{"compound": "MnPtCu₂", "space_group": "I4/mmm", "system": "+4.5% uniaxial strain along [110]", "method": "DFT (r2SCAN)", "V/N [Å³/atom]": 13}
{"compound": "W2Nb4C5Si", "space_group": "P3m1", "method": "optB88-vdW", "calculated energy gap [eV]": 0.0}
{"compound": "Li₂TlGaS₄", "space_group": "I-4", "method": "DFT (r2SCAN)", "remark": "without LO-TO splitting", "ω_max(Γ) [cm-1]": 394}
{"compound": "chalcopyrite AgAlSe₂", "method": "DFT (r2SCAN)", "unit-cell parameter a [Å]": 6.003, "c [Å]": 10.93, "crystallographic density Dx [g/cm^3]": 4.938, "⟨dNN⟩ [Å]": 2.464, "observed": "a = 5.968, c = 10.77 Å (chalcopyrite, 298 K), density = 4.99 g/cm³ (chalcopyrite, 298 K)"}
{"compound": "Mg₃N₂", "space_group": "P6₃/mmc", "system": "+1% biaxial strain in the (0001) plane", "method": "revPBE0", "calculated min. direct gap [eV]": 3.170, "observed": "unstrained Mg3N2 (anti-bixbyite, Ia-3): band gap = 2.8 eV"}
{"compound": "Rb2CdF2Cl2", "space_group": "I4/mmm", "method": "AM05", "B0 [GPa]": 26}
{"compound": "InAl₂P₃", "space_group": "Imm2", "system": "at 2 GPa", "method": "DFT (PBEsol)", "V/N [Å³/atom]": 21}
{"compound": "In₂GeTe", "space_group": "I-42d", "method": "DFT (PBEsol)", "ΔEf [eV per atom]": -0.1}
{"compound": "Y₃Hg₂Ga", "space_group": "P4/mmm", "system": "on the lattice of Y3Au2Ga", "method": "HSE12s", "remark": "without LO-TO splitting", "ω_max(Γ) [cm-1]": 174}
{"compound": "RbKSe", "space_group": "Pnma", "method": "MACE-MPA-0 (machine-learned potential)", "Debye characteristic temperature from elastic data [K]": 162.8}
{"compound": "Ga2AlPAs2", "space_group": "P3m1", "system": "at 4 GPa", "method": "hybrid DFT (HSE06)", "calculated min. direct gap [eV]": 2.317}
{"compound": "ZrSn₃Te₅Se₃", "space_group": "P1", "method": "hybrid DFT (HSE06)", "remark": "doubtful: it includes the strain energy of another functional's geometry", "formation energy referenced to the P2/m phases of ZrSn₃Se₈ and ZrSn₃Te₈ [meV atom⁻¹]": 2.217}